Experiment gives unstrained SiC (cubic, F-43m) a smallest direct gap of 6.0 eV (300 K). PBE predicts that 14H-SiC in P3m1 (-1.2% (0001) biaxial strain) has a computed minimum direct band gap of 2.890 eV.